Simulation summary

Task: estimate the r²SCAN molecular dynamics result for one impact of a neutral 50 eV Ar atom on adsorbate-free Ru(0001) (incident along the surface normal, impact point 0.1 Å from the centre of the widest gap among the topmost atoms, path 1.46 Å from one top Ru and 1.58 Å from another top Ru, substrate at 0 K) (remark: one trajectory, not a mean).
Answer: E_kin of the remaining atoms at the final time step (700 fs) 6.65 eV, change in potential energy ΔU at the end of the trajectory, t = 700 fs 9.19 eV and energy dissipated by the damping representing the surrounding solid by the end of the 700 fs run 29.13 eV

Task: estimate the PBEsol result for wurtzite-type BeO with zinc substituted on 16.7% of the cation sites (zero stress, single Be40Zn8O48 SQS, homogeneous polarization switching via the nonpolar h-BN-like phase) (remark: the same calculation in r2SCAN+rVV10 missed its lab check; real films switch at far lower fields).
Answer: intrinsic coercive field for forward switching, from the steepest slope of the energy path 42.9 MV/cm and intrinsic coercive field from the maximum slope of the switching path, backward 43.7 MV/cm